Crystal; Symmetry; System; Functional; Remark; Result
Co1 Mn2 Ni3 W6; No. 99; -; r²SCAN; doubtful; "R(589 nm) 61.22 %; refractive index n (λ = 589 nm) 3.652; 589 nm extinction coefficient 4.003; refractive index n (λ = 193 nm) 1.128; 193 nm extinction coefficient 3.082"
Al6 As1 N2 P3; No. 156; at 8 GPa; GAM; -; "R(589 nm) 24.69 %; refractive index n (λ = 589 nm) 2.971; 589 nm extinction coefficient 0.111; refractive index n (λ = 193 nm) 1.974; 193 nm extinction coefficient 2.563"
Hf1 O6 Pb2 Sr1; No. 216; -; HSE06+BSE; -; "R(589 nm) 16.81 %; refractive index n (λ = 589 nm) 2.389"
Ru1 W2; No. 139; -; SCAN+rVV10; -; "R(589 nm) 57.87 %; refractive index n (λ = 589 nm) 2.955; 589 nm extinction coefficient 3.523; refractive index n (λ = 193 nm) 1.820; 193 nm extinction coefficient 3.317"
CrMo2Si2C5; P3m1; -; PBEsol; -; "R(589 nm) 41.71 %; refractive index n (λ = 589 nm) 2.780; 589 nm extinction coefficient 2.188; refractive index n (λ = 193 nm) 1.862; 193 nm extinction coefficient 1.754"
Al3 Mo2; No. 139; at 6 GPa; TM; -; "R(589 nm) 57.35 %; refractive index n (λ = 589 nm) 3.123; 589 nm extinction coefficient 3.505; refractive index n (λ = 193 nm) 2.013; 193 nm extinction coefficient 2.891"
Ti2SnMoS8; Pmm2; -; rev-vdW-DF2; -; "R(589 nm) 36.63 %; refractive index n (λ = 589 nm) 2.962; refractive index n (λ = 193 nm) 1.606; 193 nm extinction coefficient 2.277"
Cu1 Ga1 Se4 Zn2; No. 38; -; PBEsol; -; "R(589 nm) 27.57 %; refractive index n (λ = 589 nm) 3.083; 589 nm extinction coefficient 0.596; refractive index n (λ = 193 nm) 1.806; 193 nm extinction coefficient 2.411"